Compound	Case	Method	Remark	Result
clean Cu(111) surface	C atom (bonded to H and 2 C, and to Cu of the surface; one of 2 alike) of intact adsorbed benzaldehyde, adsorbed at a surface density of 1.14 × 10¹⁴ per cm²	PBEsol ΔSCF on r2SCAN+rVV10 geometries	not checked against measurements	core-level C 1s binding-energy shift (relative to C bonded to H and 2 C in gaseous benzaldehyde, C-C 1.38 to 1.39 Å, after adding the adsorbate-free surface's work function) -1.40 eV
amorphous Ta2O5 with 4.7 OH per nm²	C atom (in C5H16NSi, which has no bond to the surface; bonded to 3 H and Si; one of 3 alike) of reacted SiMe3(NMe2) (turned into C5H16NSi (with H from the slab, with no bond to the surface)), coverage 0.79 per nm²	PBEsol ΔSCF on r2SCAN+rVV10 geometries	not checked against measurements; one small patch, and a learned potential made the glass; the surface is metastable, as it has a lower form; other products may be lower	C 1s CLS (reference: C bonded to 3 H and 1 Si in gaseous TMSDMA) 0.03 eV
clean Rh(111) surface	C atom (bonded to 3 H and Pt; one of 2 alike) of intact adsorbed Pt(MeCp)Me3, adsorbed at a surface density of 1.01 × 10¹⁴ per cm²	r2SCAN ΔSCF on r2SCAN+rVV10 geometries	not checked against measurements; partly dissociated, with a bond stretched by over 18%	C 1s XPS chemical shift vs. C bonded to 3 H and Pt in gas-phase (MeCp)PtMe3 (adsorbate-free surface work function added) -0.99 eV; initial-state part of the C 1s shift (relative to C bonded to 3 H and Pt in gaseous Pt(MeCp)Me3, after adding the adsorbate-free surface's work function) 1.32 eV; final-state (screening) part of the C 1s shift (relative to C bonded to 3 H and Pt in gaseous Pt(MeCp)Me3, after adding the adsorbate-free surface's work function) -2.31 eV
aminated (001)-oriented monoclinic HfO2 with surface densities of 3.8 nm⁻² for bridging NH2 and 3.8 nm⁻² for bridging OH	C atom (bonded to 3 H and C; one of 2 alike) of intact adsorbed iPrOH, adsorbed at a surface density of 0.95 × 10¹⁴ per cm²	r2SCAN ΔSCF on r2SCAN+rVV10 geometries	not checked against measurements; the surface is metastable, as it has a lower form	core-level C 1s binding-energy shift relative to C bonded to 3 H and C in gaseous iPrOH, a mean over 2 such atoms -0.42 eV; initial-state part of the C 1s shift (relative to C bonded to 3 H and C in gaseous iPrOH, a mean over 2 such atoms) 0.64 eV; final-state (screening) part of the C 1s shift (relative to C bonded to 3 H and C in gaseous iPrOH, a mean over 2 such atoms) -1.06 eV
clean Co(0001) surface	C atom (bonded to O and 2 C, and to Co of the surface; one of 2 alike) of intact adsorbed acetylacetone (enol), adsorbed at a surface density of 1.19 × 10¹⁴ per cm²	r2SCAN ΔSCF on r2SCAN+rVV10 geometries	not checked against measurements	core-level C 1s binding-energy shift (relative to C bonded to O and 2 C in gaseous Hacac, C-O 1.25 Å, C-C 1.43 to 1.50 Å, after adding the adsorbate-free surface's work function) -2.52 eV; initial-state part of the C 1s shift (relative to C bonded to O and 2 C in gaseous Hacac, C-O 1.25 Å, C-C 1.43 to 1.50 Å, after adding the adsorbate-free surface's work function) 1.08 eV; final-state (screening) part of the C 1s shift (relative to C bonded to O and 2 C in gaseous Hacac, C-O 1.25 Å, C-C 1.43 to 1.50 Å, after adding the adsorbate-free surface's work function) -3.60 eV
amorphous SiO2 with a surface OH density of 4.1 nm⁻²	C atom (in C3H8HfN; bonded to 3 H and N) of the adsorbed product of the step O-H* + (O)2Hf(NEtMe)2* → (O)3Hf(NEtMe)* + HNEtMe (earlier: Hf(NEtMe)4 binds at O-H and loses NEtMe as HNEtMe, then the grafted group loses NEtMe as HNEtMe to another O-H), adsorbed at a surface density of 0.69 × 10¹⁴ per cm²	PBEsol ΔSCF on r2SCAN+rVV10 geometries	not checked against measurements; one small patch, and a learned potential made the glass; the surface is metastable, as it has a lower form; the product may have lower forms	C 1s binding-energy shift relative to gas-phase Hf(NEtMe)4 (C bonded to 3 H and N), averaged over 4 atoms of this kind 0.52 eV
bare GaN(10-10) surface	C atom (bonded to H, N and C; one of 2 alike) of intact adsorbed pyridine, adsorbed at a surface density of 1.01 × 10¹⁴ per cm²	PBEsol ΔSCF on r2SCAN+rVV10 geometries	not checked against measurements; less sure, as electrons probably drifted into a level that the hole pulls down	C 1s binding energy shift with respect to C bonded to H, N and C in pyridine vapor 0.00 eV
bare AlN(10-10) surface	C atom (in C4H12N2Sn; bonded to 3 H and N; C-N 1.44 Å; one of 2 alike) of reacted Sn(NMe2)4 (split into C4H12N2Sn (on Al and N), C2H6N (on Al and N) and C2H6N (on Al)), adsorbed at a surface density of 0.59 × 10¹⁴ per cm²	HSE06 ΔSCF on r2SCAN+rVV10 geometries	not checked against measurements; other products may be lower	C 1s core-level shift relative to C bonded to 3 H and N in gas-phase Sn(NMe2)4 -1.31 eV